{"compound": "Pb2SSe", "space_group": "R3m", "method": "r²SCAN", "mean electron effective mass [electron masses]": 0.48}
{"compound": "baddeleyite (ZrO2)", "system": "+0.75% uniaxial strain parallel to [010]", "method": "r²SCAN", "mean electron effective mass [electron masses]": 1.37}
{"compound": "Si5GeN8", "space_group": "Pm", "system": "+3% biaxial strain in the (001) plane", "method": "GFN1-xTB (tight binding)", "mean electron effective mass [electron masses]": 1.04}
{"compound": "fluorite CdF2", "space_group": "Fm-3m", "system": "at 4 GPa", "method": "GGA-PBE", "mean electron effective mass [electron masses]": 0.38, "measured": "CdF2 (Fm-3m) at ambient pressure: electron mass = 0.4 m_e"}
{"compound": "Zn2HfSnN4", "space_group": "Pc", "method": "GGA-PBE", "mean electron effective mass [electron masses]": 0.21}
{"compound": "zinc-blende AlP", "method": "GGA-PBE", "mean electron effective mass [electron masses]": 0.33}
{"compound": "BiSb3SeTe5", "space_group": "Cm", "method": "r2SCAN+rVV10", "remark": "doubtful: the gap is so narrow that the bands may be inverted", "mean electron effective mass [electron masses]": 0.12}
{"compound": "ZrGeSi2O8", "space_group": "C2/m", "method": "GLLB-SC", "mean electron effective mass [electron masses]": 0.47}
{"compound": "rock-salt LiCl", "space_group": "Fm-3m", "system": "at 6 GPa", "method": "mBJ", "mean electron effective mass [electron masses]": 0.48}
{"compound": "BaCa2S3", "space_group": "P-3m1", "method": "AM05", "mean electron effective mass [electron masses]": 0.41}
{"compound": "Sn2CaSrO6", "space_group": "Fm-3m", "method": "SCAN", "mean electron effective mass [electron masses]": 0.23}
{"compound": "Sn2CdMgO6", "space_group": "R3", "method": "PW91", "mean electron effective mass [electron masses]": 0.22}
{"compound": "AlAgSSe", "space_group": "Cc", "system": "under biaxial strain of -1.5% in the (010) plane", "method": "GGA-PBE", "mean electron effective mass [electron masses]": 0.17}
{"compound": "Sn3GeO8", "space_group": "Immm", "system": "under biaxial strain of +1.5% in the (100) plane", "method": "GGA-PBEsol", "mean electron effective mass [electron masses]": 0.18}
{"compound": "SnGeS2", "space_group": "Cc", "method": "GGA-PBEsol", "remark": "doubtful", "mean electron effective mass [electron masses]": 0.24}
{"compound": "Cd5S2Se2Te", "space_group": "I-4m2", "system": "[001] axis strained by -4.5%, remaining dimensions unchanged", "method": "GGA-PBEsol", "mean electron effective mass [electron masses]": 0.07}